Computed values

Crystal & System & Method & Remark & Vertical level above valence band of amorphous InGaZnO4 (charge +1 to +2) [eV] & Relaxation energy after the vertical transition (charge +1 to +2) [eV] & Mass-weighted displacement ΔQ between the charge states (+2/+1) [amu^½ Å] \\
\hline
near-interface oxygen vacancy in a-Al2O3/a-InGaZnO4 & 6.6 Å into the amorphous InGaZnO4 from interface 2, at a site bonded to 2 Ga + 1 In + 1 Zn & HSE06 hybrid DFT & one site in one model; one charge is only metastable; the glass itself may hold the carrier; includes a wider rearrangement of the stack; not converged with the cell's size; a lower structure may be missing; this method missed its lab check; includes rebonding & 1.32 & 1.44 & 24.1 \\